Simulation summary

Calculations on an excess Na atom in non-crystalline W₂N (geometry-optimized from the largest cavities, site average) with RPBE on r²SCAN geometries (remark: not checked against measurements; a learned potential made the glass) yield a solution energy (against bulk Na) of 1.09 eV.
With r²SCAN+rVV10 on r²SCAN geometries, we obtain for an interstitial Li atom in phosphosilicate glass with P/Si ratio 1/8 (net charge +1, Fermi energy at midgap, cell average over ground-state sites) (remark: not checked against measurements; the glass is a bond-switching model) a solution energy (against bulk Li) of -2.11 eV and a solution energy (against a free Li atom) of -3.73 eV.
With r²SCAN+rVV10, we obtain for one Ar atom in low-k organosilicate glass (SiCOH) with a 2:3 CH3:Si ratio (Si₂₇C₁₈O₄₅H₅₄ supercell) (guest in the most stable position of one cell, its centre 2.71 Å from the nearest atom of the empty glass, nearest guest–host pair Ar–H at 2.83 Å) (remark: not checked against measurements; the glass is a bond-switching model) a solution energy (from the free gas, negative if bound) of -0.17 eV and a zero-point correction to the solution energy of 0.01 eV.
With RPBE on rescaled r²SCAN geometries, we obtain for fluorine trapped by the aluminum vacancy in tetragonal AlTiN₂ (space group I4₁/amd, no. 141) (F next to 1 Al and 2 Ti and 4 N, one Ti atom moved from its own site to a site of Al, including the vacancy's formation, F taken from HF with release of H2, removed Al referred to the pure element) (remark: not checked against measurements) a solution energy (without zero-point energy) of 4.44 eV and a solution energy (with zero-point energy from r2SCAN) of 4.41 eV.
Calculations on interstitial Mg in a-SiCN:H with 39 at.% H (defect charge 0, energetically preferred site of each cell, arithmetic mean over cells) with DD-PBE0 on r²SCAN geometries (remark: not checked against measurements; the glass is a bond-switching model) yield a solution energy (against a free Mg atom) of -1.49 eV.
With PBEsol on rescaled r²SCAN geometries, we obtain for O at a vacancy trap site in cubic W (space group Pm3̄n, no. 223) (the lowest of the inequivalent W sites, O next to 4 W, including the vacancy's formation, O taken from O2 gas) (remark: not checked against measurements) a solution energy (without zero-point energy) of 1.58 eV and a solution energy (with zero-point energy from r2SCAN) of 1.60 eV.
With r²SCAN on r²SCAN+rVV10 geometries, we obtain for one Kr atom in amorphous Si4O5N2 (at one cell's lowest site, centred 3.15 Å from the nearest atom of the undisturbed glass, closest contact Kr to O 3.20 Å) (remark: not checked against measurements; a learned potential made the glass) a solution energy (from the free gas, negative if bound) of 0.00 eV.
Calculations on Oᵢ in hexagonal Zr (space group P6₃/mmc, no. 194) (most favorable site, O 6-fold coordinated to Zr, μ_O referenced to H₂O consumed and H₂ formed) with PBEsol on rescaled r²SCAN geometries (remark: the same calculation in r2SCAN missed its lab check on heats of solution) yield a solution energy (without zero-point energy) of -3.13 eV and a solution energy (with zero-point energy from r2SCAN) of -3.36 eV.
Calculations on an excess Al atom in non-crystalline Al₃O₃N (net charge +1, Fermi energy at midgap, cell average over ground-state sites) with DD-PBE0 on r²SCAN geometries (remark: not checked against measurements; a learned potential made the glass) yield a solution energy (against a free Al atom) of -3.31 eV.
With PBEsol on r²SCAN geometries, we obtain for Zn_Hf in cubic HfN (space group Fm3̄m, no. 225) (remark: not checked against measurements) a solution energy (against bulk Zn and bulk Hf) of 3.59 eV.
Calculations on an extra Mo atom in amorphous SiOCN with 11% H (charge +1, Fermi level at mid-gap, mean over cells' lowest sites) with DD-PBE0 on r²SCAN geometries (remark: not checked against measurements; the glass is a bond-switching model) yield a solution energy (against a free Mo atom) of -1.72 eV.
Calculations on one Ne atom in densified amorphous SiO2 (at one cell's lowest site, centred 2.8 Å from the nearest atom of the undisturbed glass, closest contact Ne to O 2.83 Å) with r²SCAN+rVV10 (remark: not checked against measurements; the glass is a bond-switching model) yield a solution energy (from the free gas, negative if bound) of -0.14 eV and a zero-point correction to the solution energy of 0.01 eV.
Calculations on an excess Cu atom in non-crystalline Ta₄N₅ (geometry-optimized from the largest cavities, site average) with RPBE on r²SCAN geometries (remark: not checked against measurements; a learned potential made the glass; the glass settled further at some sites) yield a solution energy (against bulk Cu) of 1.13 eV.
Calculations on Coᵢ in cubic Ta (space group Im3̄m, no. 229) with RPBE on r²SCAN geometries (remark: not checked against measurements) yield a solution energy (against bulk Co) of 2.41 eV.
Calculations on an excess Ni atom in non-crystalline Ni₅₀Zr₅₀ (geometry-optimized from the largest cavities, site average) with RPBE on r²SCAN geometries (remark: not checked against measurements; a learned potential made the glass) yield a solution energy (against bulk Ni) of -0.43 eV.
Calculations on Ge_Ta in hexagonal TaSi₂ (space group P6₂22, no. 180) (chemical potentials bounded by the elemental phases or spontaneous vacancy formation, competing compounds not considered) with r2SCAN (remark: not checked against measurements) yield a solution energy (Ta-rich, Ge from bulk Ge) of 5.29 eV and a solution energy (Si-rich, Ge from bulk Ge) of 3.91 eV.
With PBEsol on r²SCAN geometries, we obtain for Li_Al in tetragonal Al₃Ti (space group I4/mmm, no. 139) (lowest-energy inequivalent site, rich limits bounded by the elemental phases or spontaneous vacancy formation, competing compounds not considered) (remark: not checked against measurements) a solution energy (Ti-rich, Li from bulk Li) of 0.64 eV and a solution energy (Al-rich, Li from bulk Li) of 1.18 eV.
With PBEsol on r²SCAN geometries, we obtain for an excess Cu atom in non-crystalline Na₂Si₂O₅ (net charge -1, Fermi energy at midgap, cell average over ground-state sites) (remark: not checked against measurements; a learned potential made the glass) a solution energy (against bulk Cu) of 3.53 eV and a solution energy (against a free Cu atom) of -0.54 eV.
With PBE0-D3(BJ) on r²SCAN+rVV10 geometries, we obtain for one N2 molecule in a-AlN (guest in the most stable position of one cell, its centre 2.27 Å from the nearest atom of the empty glass, nearest guest–host pair N–Al at 2.11 Å) (remark: not checked against measurements; a learned potential made the glass; for the intact gas, which may also react with the glass; the gas is partly an ion, which semilocal DFT favours) a solution energy (from the free gas, negative if bound) of 3.10 eV.
Calculations on one H2O molecule in organosilicate glass (SiCOH) with CH3/Si = 1 (Si₂₂C₂₂O₃₃H₆₆ model) (guest in the most stable position of one cell, its centre 2.72 Å from the nearest atom of the empty glass, nearest guest–host pair H–O at 2.14 Å) with r²SCAN+rVV10 (remark: not checked against measurements; the glass is a bond-switching model) yield a solution energy (from the free gas, negative if bound) of -0.56 eV and a zero-point correction to the solution energy of 0.07 eV.
Calculations on Hᵢ in hexagonal TaN (space group P6̄2m, no. 189) (ground-state configuration, H adjacent to 4 Ta and 6 N, H₂ gas as the H reservoir) with PBEsol on rescaled r²SCAN geometries (remark: not checked against measurements) yield a solution energy (without zero-point energy) of 0.78 eV and a solution energy (with zero-point energy from r2SCAN) of 0.89 eV.
With DD-PBE0 on r²SCAN geometries, we obtain for amorphous SiOₓ (x = 1.75) containing one interstitial Al atom (defect charge 0, energetically preferred site of each cell, arithmetic mean over cells) (remark: not checked against measurements; the glass is a bond-switching model) a solution energy (against a free Al atom) of -1.16 eV.
With PBE0-D3(BJ) on r²SCAN+rVV10 geometries, we obtain for one N2 molecule in a-Si:H (10% H, H₁₂Si₁₀₈ cell) (guest in the most stable position of one cell, its centre 2.61 Å from the nearest atom of the empty glass, nearest guest–host pair N–H at 2.57 Å) (remark: not checked against measurements; a learned potential made the glass; for the intact gas, which may also react with the glass) a solution energy (from the free gas, negative if bound) of -0.27 eV.
With r²SCAN+rVV10 on rescaled r²SCAN geometries, we obtain for carbon trapped by the zirconium vacancy in cubic ZrN (space group Fm3̄m, no. 225) (C next to 1 N, host N displaced off the lattice sites, including the vacancy's formation, C taken from CH4 with release of H2, removed Zr referred to the pure element) (remark: not checked against measurements) a solution energy (without zero-point energy) of 7.04 eV and a solution energy (with zero-point energy from r2SCAN) of 6.52 eV.